Simulation summary

| compound | system | theory | remark | isotropic ²⁷Al hyperfine coupling a [MHz] | axial ²⁷Al hyperfine coupling b (A∥ = a + 2b) [MHz] |
|---|---|---|---|---|---|
| 2H-AlN | silicon–scandium defect pair (Si_Al–Sc_Al), charge 0, spin 1/2, about C1 symmetry, nucleus: Al with 4 N at 1.87 to 1.94 Å, 2.97 Å from the atom with the most spin | DD-PBE0 on HSE06 geometries | the isotropic part lacks core polarization | 0.76 | 6.56 |